Q: What does r2SCAN0, of the electrons alone, at long wavelengths give for Ca2Hf3O8 in C2/m, No. 12?
A: The birefringence is 0.158 and the refractive index is 1.814.

Q: What does r2SCAN, of the electrons alone, at long wavelengths give for 27R-silicon carbide?
A: The birefringence is 0.046 and the refractive index is 2.572.
Measurements on SiC (moissanite, P63mc) find a size of the birefringence of 0.043 (synthetic) and a refractive index of 2.69 (single crystal).

Task: estimate the r2SCAN, of the electrons alone, at long wavelengths result for CaScAsF2 in P3m1.
Answer: birefringence 0.571 and refractive index 2.408

Q: What does r2SCAN, of the electrons alone, at long wavelengths give for NaInSe2 in R-3m, No. 166?
A: The birefringence is 0.393 and the refractive index is 2.545.